Computed values

crystal; symmetry; case; functional; result
hexagonal Li3Bi (lithium bismuthide); P63/mmc; -; DFT (PBE); "c33 65.14 GPa; c44 13.65 GPa; Poisson's ratio (Voigt–Reuss–Hill average) 0.178; isotropic aggregate VP 3.439 km s⁻¹; transverse acoustic velocity vT in polycrystalline form 2.153 km s⁻¹; Debye temperature (elastic) 255.3 K"
orthorhombic Sn3GeO8; Immm; +1.5% [010]/[100] shear strain; HSE06@PBE; theoretical band gap Eg 2.43 eV